Calculated properties

According to harmonic transition-state theory on r2SCAN+rVV10//rev-vdW-DF2, the surface reaction CH3C(O)O* + O* ⟶ CH2C(O)O* + OH* on the Ir(100) slab (remark: the same calculation in rev-vdW-DF2 missed its lab check on barriers; the barrier may be too low, as DFT didn't follow the whole path; a lower minimum lies just before the saddle) has a base-10 logarithm of the per-site forward rate constant in s⁻¹ at 200 °C and unit coverages of -0.2, a base-10 logarithm of the per-site forward rate constant in s⁻¹ at 300 °C and unit coverages of 1.9 and a base-10 logarithm of the per-site forward rate constant in s⁻¹ at 400 °C and unit coverages of 3.3.
At the harmonic transition-state theory on optB88-vdW//rev-vdW-DF2 level, the reaction Ru(cymene)(chd)* → Ru(cyclo[C(CH(CH2)(CH3))CHCHC(CH3)CHCH])(chd)* + H* on Ru(10-15) precovered with 5.9 CO per nm² (1.69 nm² cell, chd: 1,3-cyclohexadiene, cymene: p-cymene) (remark: the same calculation in rev-vdW-DF2 missed its lab check on clean surfaces' barriers; an adsorbate's ring lies on the surface, and has nearly left its metal; may be too fast, as any rise to the separated fragments isn't counted) shows a log₁₀ of the forward rate constant kf (s⁻¹) at 200 °C of 3.1, a log₁₀ of the forward rate constant kf (s⁻¹) at 300 °C of 4.8 and a log₁₀ of the forward rate constant kf (s⁻¹) at 400 °C of 6.0.
At the harmonic transition-state theory on RPBE//rev-vdW-DF2 level, the reaction Ru(CO)5* → Ru(CO)4* + CO* on Al-terminated RuAl(100) precovered with 16.1 H per nm² (1.61 nm² cell) (remark: may be too fast, as any rise to the separated fragments isn't counted) shows a log₁₀ of the forward rate constant kf (s⁻¹) at 200 °C of 11.8, a log₁₀ of the forward rate constant kf (s⁻¹) at 300 °C of 12.4 and a log₁₀ of the forward rate constant kf (s⁻¹) at 400 °C of 12.7.
At the harmonic transition-state theory on r2SCAN+rVV10//rev-vdW-DF2 level, the reaction MoOCl4* → MoOCl3* + Cl* on Si-terminated Mo3Si(110) precovered with 7.4 Cl per nm² (1.35 nm² cell) (remark: the same calculation in rev-vdW-DF2 missed its lab check on clean surfaces' barriers; the layer rearranges into a higher form than its reference, and a lower one may exist; only an estimate, as no saddle converged; may be too fast, as any rise to the separated fragments isn't counted) shows a log₁₀ of the forward rate constant kf (s⁻¹) at 200 °C of -3.8, a log₁₀ of the forward rate constant kf (s⁻¹) at 300 °C of -1.3 and a log₁₀ of the forward rate constant kf (s⁻¹) at 400 °C of 0.5.
At the harmonic transition-state theory on rev-vdW-DF2 level, the bond-breaking step CH3CH(CH3)OH* → CH3C(CH3)OH* + hydrogen adatom on molybdenum (110) with a preadsorbed CH2CHCHCH2 density of 1.8 nm⁻² (1.12 nm² cell) (remark: this method missed its lab check on clean surfaces' barriers; the layer has a lower arrangement that the search missed; may be too fast, as any rise to the separated fragments isn't counted) shows a log₁₀ of the forward rate constant kf (s⁻¹) at 200 °C of 4.3, a log₁₀ of the forward rate constant kf (s⁻¹) at 300 °C of 5.8 and a log₁₀ of the forward rate constant kf (s⁻¹) at 400 °C of 6.8.
At the harmonic transition-state theory on r2SCAN+rVV10//rev-vdW-DF2 level, the reaction RhCl(CO)2* + B* → Rh(CO)2* + BCl* on Rh(100) (remark: the same calculation in rev-vdW-DF2 missed its lab check on barriers) shows a base-10 logarithm of the per-site forward rate constant in s⁻¹ at 200 °C and unit coverages of 3.8, a base-10 logarithm of the per-site forward rate constant in s⁻¹ at 300 °C and unit coverages of 5.3, a base-10 logarithm of the per-site forward rate constant in s⁻¹ at 400 °C and unit coverages of 6.4 and a log10 of the reverse rate constant in s⁻¹ at 300 °C, per site at unit coverages of 8.4.
According to harmonic transition-state theory on r2SCAN+rVV10//rev-vdW-DF2, the reaction Ni(tmeda)Cl* → NiCl* + tmeda* on Al-terminated Ni2Al3(10-11) (tmeda: tetramethylethylenediamine) (remark: the same calculation in rev-vdW-DF2 missed its lab check on barriers; the saddle is mainly another motion than the bond's breaking) has a log₁₀ of the forward rate constant kf (s⁻¹) at 200 °C of 5.8, a log₁₀ of the forward rate constant kf (s⁻¹) at 300 °C of 7.1, a log₁₀ of the forward rate constant kf (s⁻¹) at 400 °C of 8.0 and a log10 of the reverse rate constant in s⁻¹ at 300 °C, per site at unit coverages of 9.7.
At the harmonic transition-state theory on optB88-vdW//rev-vdW-DF2 level, the reaction Ni(tmeda)Cl2* → Ni(CH3N(CH3)CH2CHN(CH3)CH3)Cl2* + H* on Al/Ni-terminated NiAl(110) precovered with 7.3 CH3 per nm² (1.64 nm² cell, tmeda: tetramethylethylenediamine) (remark: the same calculation in rev-vdW-DF2 missed its lab check on clean surfaces' barriers; may be too fast, as any rise to the separated fragments isn't counted) shows a log₁₀ of the forward rate constant kf (s⁻¹) at 200 °C of -15.9, a log₁₀ of the forward rate constant kf (s⁻¹) at 300 °C of -10.7, a log₁₀ of the forward rate constant kf (s⁻¹) at 400 °C of -7.1 and a log10(reaction probability per collision from the gas) at 300 °C, site blocking by the layer ignored of -16.8.
At the harmonic transition-state theory on rev-vdW-DF2 level, CHCHCHCHCCHCH* dissociating to CHCHCHCHC* + C2H2* on Al/Cu-terminated η2 CuAl(001) in the b < c < a axis convention (remark: this method missed its lab check on barriers; the surface itself rearranges; only an estimate, as no saddle converged) shows a log₁₀ of the forward rate constant kf (s⁻¹) at 200 °C of -5.9, a log₁₀ of the forward rate constant kf (s⁻¹) at 300 °C of -2.5, a log₁₀ of the forward rate constant kf (s⁻¹) at 400 °C of -0.1 and a log10 of the reverse rate constant in s⁻¹ at 300 °C, per site at unit coverages of 0.4.
At the harmonic transition-state theory on rev-vdW-DF2 level, the dissociation of TaBr5* into TaBr4* and Br* on the Al-terminated Al3Ta(110) surface precovered with 17.2 Al atoms/nm² (1.4 nm² cell) (remark: this method missed its lab check on clean surfaces' barriers; the saddle has no imaginary mode on a rigid slab; may be too fast, as any rise to the separated fragments isn't counted) shows a log₁₀ of the forward rate constant kf (s⁻¹) at 200 °C of 9.9, a log₁₀ of the forward rate constant kf (s⁻¹) at 300 °C of 10.2, a log₁₀ of the forward rate constant kf (s⁻¹) at 400 °C of 10.5 and a log₁₀ of the surface reaction probability per collision from the gas phase at 300 °C of 0.0.
At the harmonic transition-state theory on rev-vdW-DF2 level, the reaction Cu(iPr-amd)* → Cu* + iPr-amd* on Al-terminated θ-CuAl2(001) precovered with 2.7 CH3CH(CH2)CH3 per nm² (1.83 nm² cell, iPr-amd: N,N'-diisopropylacetamidinate) (remark: this method missed its lab check on clean surfaces' barriers; the surface itself rearranges; the layer rearranges into a lower form than its reference; counts from the reactant's rearranged layer; the search may have missed a lower arrangement of the layer; may be too fast, as any rise to the separated fragments isn't counted) shows a log₁₀ of the forward rate constant kf (s⁻¹) at 200 °C of 4.4, a log₁₀ of the forward rate constant kf (s⁻¹) at 300 °C of 5.8 and a log₁₀ of the forward rate constant kf (s⁻¹) at 400 °C of 6.8.
According to harmonic transition-state theory on optB88-vdW//rev-vdW-DF2, the reaction CoCp(CO)2* → Co(CO)2* + (Cp)* on Si-terminated CoSi2(111) precovered with 5.4 CH3 per nm² (1.49 nm² cell) (remark: the same calculation in rev-vdW-DF2 missed its lab check on clean surfaces' barriers; the surface itself rearranges; may be too fast, as any rise to the separated fragments isn't counted; DFT didn't follow the whole path) has a log₁₀ of the forward rate constant kf (s⁻¹) at 200 °C of 12.0, a log₁₀ of the forward rate constant kf (s⁻¹) at 300 °C of 12.5, a log₁₀ of the forward rate constant kf (s⁻¹) at 400 °C of 12.8 and a log10(reaction probability per collision from the gas) at 300 °C, site blocking by the layer ignored of 0.0.
At the harmonic transition-state theory on optB88-vdW//rev-vdW-DF2 level, the decomposition of surface-bound SiI3N(CH3)2 to surface-bound SiI2N(CH3)2 and I on Si-terminated ZrSi2(021) (c < a < b) (remark: the same calculation in rev-vdW-DF2 missed its lab check on barriers) shows a log₁₀ of the forward rate constant kf (s⁻¹) at 200 °C of 12.3, a log₁₀ of the forward rate constant kf (s⁻¹) at 300 °C of 12.3, a log₁₀ of the forward rate constant kf (s⁻¹) at 400 °C of 12.3, a log10 of the reverse rate constant in s⁻¹ at 300 °C, per site at unit coverages of -1.0 and a log₁₀ of the surface reaction probability per collision from the gas phase at 300 °C of 0.0.
At the harmonic transition-state theory on RPBE//rev-vdW-DF2 level, the reaction MoBr* + H* → Mo* + HBr* on Si-terminated hexagonal MoSi2(10-11) (remark: the saddle is mainly another motion than the bond's breaking) shows a base-10 logarithm of the per-site forward rate constant in s⁻¹ at 200 °C and unit coverages of -10.6, a base-10 logarithm of the per-site forward rate constant in s⁻¹ at 300 °C and unit coverages of -6.2, a base-10 logarithm of the per-site forward rate constant in s⁻¹ at 400 °C and unit coverages of -3.2 and a log10 of the reverse rate constant in s⁻¹ at 300 °C, per site at unit coverages of 12.2.
According to harmonic transition-state theory on r2SCAN+rVV10//rev-vdW-DF2, the reaction SiH2I2* → SiH2I* + I* on Si-terminated C54-TiSi2(111) precovered with 15.4 F per nm² (1.36 nm² cell) (remark: the same calculation in rev-vdW-DF2 missed its lab check on clean surfaces' barriers; the surface itself rearranges; the layer rearranges into a lower form than its reference; the layer has a lower arrangement that the search missed; counts from the reactant's rearranged layer; the top may be too high, as its layer is in a higher form than the reactant's; may include a further rebuilding of the surface) has a log₁₀ of the forward rate constant kf (s⁻¹) at 200 °C of -16.3, a log₁₀ of the forward rate constant kf (s⁻¹) at 300 °C of -11.4 and a log₁₀ of the forward rate constant kf (s⁻¹) at 400 °C of -7.9.
At the harmonic transition-state theory on RPBE//rev-vdW-DF2 level, the elementary step H2O(ads) + I(ads) → HI(ads) + OH(ads) on the Si-terminated (110) surface of Mo5Si3 shows a base-10 logarithm of the per-site forward rate constant in s⁻¹ at 200 °C and unit coverages of 2.3, a base-10 logarithm of the per-site forward rate constant in s⁻¹ at 300 °C and unit coverages of 4.0, a base-10 logarithm of the per-site forward rate constant in s⁻¹ at 400 °C and unit coverages of 5.2 and a log10 of the reverse rate constant in s⁻¹ at 300 °C, per site at unit coverages of 12.8.